{"compound": "NbAuAl2", "space_group": "No. 123", "method": "rMS-RPBEl", "formation enthalpy [eV per atom]": -0.50}
{"compound": "ScAg2In4", "space_group": "No. 123", "method": "GGA-PBEsol", "formation enthalpy [eV per atom]": -0.23}
{"compound": "Cd2Zn3S5", "space_group": "No. 44", "method": "GGA-PBEsol", "formation enthalpy [eV per atom]": -0.75}
{"compound": "ZrRu3O8", "space_group": "Immm", "method": "HSE06 hybrid DFT", "remark": "doubtful: it includes the strain energy of another functional's geometry", "formation enthalpy [eV per atom]": -1.50}
{"compound": "PtAgCu2", "space_group": "Cmmm", "method": "PET-OMat-S (machine-learned potential)", "formation enthalpy [eV per atom]": -0.07}
{"compound": "NaAu3TiS4", "space_group": "No. 215", "method": "LAK", "formation enthalpy [eV per atom]": -0.71}
{"compound": "Cu2FeI4", "space_group": "No. 121", "method": "GGA-PBEsol", "formation enthalpy [eV per atom]": -0.26}
{"compound": "Ra3SrCa2Se3Te3", "space_group": "Cm", "method": "r2SCAN meta-GGA", "formation enthalpy [eV per atom]": -2.08}
{"compound": "Ga3AlSb2As2", "space_group": "No. 38", "method": "r2SCAN meta-GGA", "formation enthalpy [eV per atom]": -0.33}
{"compound": "Ca2La2Ir", "space_group": "No. 123", "method": "GGA-PBEsol", "formation enthalpy [eV per atom]": -0.28}
{"compound": "Zr3PtGa5", "space_group": "No. 189", "method": "LAK", "remark": "doubtful: it includes the strain energy of another functional's geometry", "formation enthalpy [eV per atom]": -0.70}
{"compound": "BaYSe2F", "space_group": "P4/mmm", "method": "HSE06 hybrid DFT", "remark": "doubtful: it includes the strain energy of another functional's geometry", "formation enthalpy [eV per atom]": -2.79}
{"compound": "Au2CdSiSe2Te2", "space_group": "C2", "method": "SCAN+rVV10", "remark": "doubtful: it includes the strain energy of another functional's geometry", "formation enthalpy [eV per atom]": -0.18}
{"compound": "PdZn3", "space_group": "P63/mmc", "method": "r2SCAN meta-GGA", "formation enthalpy [eV per atom]": -0.35}
{"compound": "Mo2Al2C", "space_group": "No. 194", "method": "PET-OMAD-S (machine-learned potential)", "formation enthalpy [eV per atom]": -0.17}
{"compound": "MgAg2TiSe4", "space_group": "No. 82", "method": "r2SCAN meta-GGA", "formation enthalpy [eV per atom]": -0.85}
{"compound": "MgPd5Se", "space_group": "No. 123", "method": "GGA-PBEsol", "formation enthalpy [eV per atom]": -0.43}
{"compound": "Pb3CdSnTe5", "space_group": "No. 160", "method": "GGA-PBEsol", "formation enthalpy [eV per atom]": -0.33}
{"compound": "CaLaAgCu", "space_group": "No. 216", "method": "GGA-PBEsol", "formation enthalpy [eV per atom]": -0.17}
{"compound": "LiSnBr3", "space_group": "No. 11", "method": "GGA-PBEsol", "formation enthalpy [eV per atom]": -1.19}
{"compound": "Al2B3P5", "space_group": "No. 44", "method": "PET-OMAD-S (machine-learned potential)", "formation enthalpy [eV per atom]": -0.32}
{"compound": "Pt10CuNi", "space_group": "No. 44", "method": "GGA-PBEsol", "formation enthalpy [eV per atom]": 0.03}
{"compound": "PtAu3", "space_group": "No. 12", "method": "r2SCAN+SOC", "formation enthalpy [eV per atom]": 0.02}
{"compound": "HfZrCS", "space_group": "P63mc", "method": "LDA+SOC", "remark": "doubtful: it includes the strain energy of another functional's geometry", "formation enthalpy [eV per atom]": -1.53}
{"compound": "Al2S2Se", "space_group": "No. 9", "method": "PET-OMat-S (machine-learned potential)", "formation enthalpy [eV per atom]": -0.99}
{"compound": "NbWTiC3", "space_group": "No. 38", "method": "HSE06 hybrid DFT", "formation enthalpy [eV per atom]": -0.16}
{"compound": "Ir2InGa", "space_group": "No. 123", "method": "MACE-MPA-0 (machine-learned potential)", "formation enthalpy [eV per atom]": -0.24}
{"compound": "BaTa2O6", "space_group": "No. 12", "method": "DFT-LDA", "remark": "doubtful: it includes the strain energy of another functional's geometry", "formation enthalpy [eV per atom]": -3.27}
{"compound": "Ca2CdNi2", "space_group": "No. 71", "method": "GGA-PBEsol", "formation enthalpy [eV per atom]": -0.19}
{"compound": "B4AsSb3", "space_group": "R3m", "method": "TPSS", "remark": "doubtful: it includes the strain energy of another functional's geometry", "formation enthalpy [eV per atom]": 0.34}
{"compound": "Mg3ZnTe4", "space_group": "No. 166", "method": "r2SCAN meta-GGA", "formation enthalpy [eV per atom]": -0.78}
{"compound": "scheelite ZrGeO4", "method": "DFT-LDA", "remark": "doubtful: it includes the strain energy of another functional's geometry", "formation enthalpy [eV per atom]": -3.05}